| Formula | Space group | System | Functional | E_vac − E_VBM [eV] | measured |
|---|---|---|---|---|---|
| CsCl-type RbI | Pm3̄m | (110) facet, film thickness 9.2 Å | PBE+D4 | 4.89 | RbI (Fm-3m): ionisation energy 7.12 eV (photoelectric threshold) |